First-principles data

DFT (PBEsol) run on lithium oxide [No. 224] finished: lowest optical phonon at the zone centre (negative if imaginary) = -75.50 cm⁻¹